Compound, Symmetry, System, Method, Remark, Result
monoclinic Ge5C7, "Cm, No. 8", -1.2% isotropic strain within the (001) plane, GGA-PBEsol, doubtful, strain energy per atom 2.876 meV atom⁻¹
hexagonal CsSrCO3F, "P-6m2, No. 187", -2% isotropic strain within the (11-20) plane, r²SCAN, -, strain energy per atom 4.865 meV atom⁻¹; average in-plane stress (tensile positive) -2.042 GPa
Gd2S3-type Y2O3, "Pnma, No. 62", under uniaxial strain of -2% in the [010] direction, PET-OMat-S (machine-learned potential), -, strain energy per atom 4.780 meV atom⁻¹; uniaxial tensile stress (negative in compression) -5.904 GPa
monoclinic Sr3Ca3HfO8, "C2/m, No. 12", under uniaxial strain of +2% in the [001] direction, r²SCAN, -, strain energy per atom 2.813 meV atom⁻¹; uniaxial tensile stress (negative in compression) 2.953 GPa
monoclinic ordered Sr0.5Ca0.5Ni2F6, "C2/m, No. 12", "biaxially strained by +2% in the (001) plane, cell otherwise fixed", CHGNet 0.3.0 (machine-learned potential), -, strain energy per atom 4.230 meV atom⁻¹; average in-plane stress (tensile positive) 2.317 GPa
trigonal ordered Ga0.5Al0.5Te0.375Se0.125S0.5, "P3m1, No. 156", "-4.5% uniaxial deformation along [11-20], cell otherwise fixed", rev-vdW-DF2, -, strain energy per atom 16.39 meV atom⁻¹; uniaxial tensile stress (negative in compression) -4.697 GPa
tetragonal MoPd4, "I4/m, No. 87", "biaxially strained by +3% in the (001) plane, cell otherwise fixed", MEAM (force field), -, strain energy per atom 33.39 meV atom⁻¹; average in-plane stress (tensile positive) 11.04 GPa
rhombohedral NbVRu3Si2, "R3m, No. 160", "biaxially strained by +3% in the (0001) plane, cell otherwise fixed", SevenNet-0 (machine-learned potential), -, strain energy per atom 31.78 meV atom⁻¹; average in-plane stress (tensile positive) 10.38 GPa
orthorhombic SrMn2N3, "Cmcm, No. 63", "biaxially strained by -2.25% in the (010) plane, cell otherwise fixed", MACE-MPA-0 (machine-learned potential), -, strain energy per atom 7.440 meV atom⁻¹; average in-plane stress (tensile positive) -4.007 GPa
rhombohedral Rh3Pb2S2, "R-3m, No. 166", +0.8% isotropic strain within the (0001) plane, PET-OMAD-S (machine-learned potential), -, strain energy per atom 1.399 meV atom⁻¹; average in-plane stress (tensile positive) 1.485 GPa
Tl-2212 (Ba2CaCu2Tl2O8), -, "+2.4% uniaxial deformation along [100], cell otherwise fixed", PET-MAD-S 1.6 (machine-learned potential), -, strain energy per atom 4.252 meV atom⁻¹; uniaxial tensile stress (negative in compression) 3.700 GPa
orthorhombic ordered In0.6Al0.4Sb0.4As0.6, "Imm2, No. 44", +3% isotropic strain within the (010) plane, r²SCAN, -, strain energy per atom 17.78 meV atom⁻¹; average in-plane stress (tensile positive) 3.233 GPa
tetragonal SrPbSn2O6, "I-42m, No. 121", +3% isotropic strain within the (100) plane, GGA-PBEsol, doubtful: two programs disagree under PBEsol, strain energy per atom 18.61 meV atom⁻¹
orthorhombic SbInO3, "Pnma, No. 62", +2.4% [010]/[001] shear strain, GGA-PBEsol, -, strain energy per atom 1.792 meV atom⁻¹; shear component of the stress tensor 1.782 GPa
tetragonal ordered PbSe0.5S0.5, "P4/mmm, No. 123", -0.75% isotropic strain within the (001) plane, TPSS, -, strain energy per atom 1.469 meV atom⁻¹; average in-plane stress (tensile positive) -1.135 GPa
rhombohedral HfZn3Ga3, "R-3m, No. 166", "biaxially strained by -1.5% in the (0001) plane, cell otherwise fixed", PET-MAD-S 1.6 (machine-learned potential), -, strain energy per atom 5.794 meV atom⁻¹; average in-plane stress (tensile positive) -3.617 GPa
Ba3Ag2Sb4, C2/m, +1.5% shear strain between [001] and [010], r²SCAN, -, strain energy per atom 0.289 meV atom⁻¹; shear component of the stress tensor 0.192 GPa
monoclinic ordered Cd0.2Zn0.8Se0.6Te0.4, "Cm, No. 8", +1.6% isotropic strain within the (001) plane, SevenNet-0 (machine-learned potential), -, strain energy per atom 2.453 meV atom⁻¹; average in-plane stress (tensile positive) 0.904 GPa
CaLaIrZn, Amm2, -1.5% uniaxial strain along [001], PET-OMat-S (machine-learned potential), -, strain energy per atom 0.935 meV atom⁻¹; uniaxial tensile stress (negative in compression) -0.827 GPa
hexagonal Cr2MoVN4, "P-6m2, No. 187", -1.5% isotropic strain within the (0001) plane, MACE-MPA-0 (machine-learned potential), -, strain energy per atom 6.613 meV atom⁻¹; average in-plane stress (tensile positive) -8.111 GPa
tetragonal HfNi2Al5, "I4/mmm, No. 139", -1.5% isotropic strain within the (001) plane, CHGNet 0.3.0 (machine-learned potential), -, strain energy per atom 1.476 meV atom⁻¹; average in-plane stress (tensile positive) -1.051 GPa
orthorhombic ordered Ga0.5Al0.5P0.5As0.5, "Pmm2, No. 25", +1.5% isotropic strain within the (100) plane, GGA-PBEsol, -, strain energy per atom 4.606 meV atom⁻¹; average in-plane stress (tensile positive) 2.423 GPa
monoclinic InAuAs2, "C2/m, No. 12", +1.6% isotropic strain within the (001) plane, PET-OMat-S (machine-learned potential), -, strain energy per atom 3.344 meV atom⁻¹; average in-plane stress (tensile positive) 1.383 GPa
cubic In3S4, "Fd-3m, No. 227", +2% isotropic strain within the (001) plane, r²SCAN, doubtful, strain energy per atom 3.034 meV atom⁻¹